formula	system	functional	remark	log10 of the Eyring rate per bond in s⁻¹ (80 °C, 1 mol/L of etchant)
HF-mediated Si–N bond scission in the SiCN model cluster SiF3-NHCH3 in water	3 further explicit waters, etchant at 1 mol/L, associative path	LC-ωPBE-D3(BJ)/SMD//B3LYP-D4	this method missed its lab check; the change with temperature is unreliable; ωB97M-V's Si-N barriers are far below those from measured etch rates	0.8